When RbBrCl2 (R-3m) is calculated with r2SCAN + SOC, the valence-band spin-splitting energy is 0.00 meV, the valence-band spin-splitting coefficient α is 0.00 eV Å, the spin-splitting energy ΔE (CB) is 0.00 meV and the conduction-band spin-splitting coefficient α is 0.00 eV Å. We ran r2SCAN + SOC on calcium indium nitride (Ca3In2N4) (C2/c) and found that its valence-band spin-splitting energy is 0.00 meV, its valence-band spin-splitting coefficient α is 0.00 eV Å, its spin-splitting energy ΔE (CB) is 0.00 meV and its conduction-band spin-splitting coefficient α is 0.00 eV Å. When Cs8H5F3 (R-3m) is calculated with r2SCAN + SOC, the valence-band spin-splitting energy is 0.00 meV, the valence-band spin-splitting coefficient α is 0.00 eV Å, the spin-splitting energy ΔE (CB) is 0.00 meV and the conduction-band spin-splitting coefficient α is 0.00 eV Å. We ran r2SCAN + SOC on bismuth magnesium fluoride (Bi2MgF12) (P-1) and found that its valence-band spin-splitting energy is 0.00 meV, its valence-band spin-splitting coefficient α is 0.00 eV Å, its spin-splitting energy ΔE (CB) is 0.00 meV and its conduction-band spin-splitting coefficient α is 0.00 eV Å.